Computed values

compound, space group, theory, net magnetic moment μ [μB per atom]
O6 Ta3 Ti1, "R-3, no. 148", r2SCAN+U, 0.0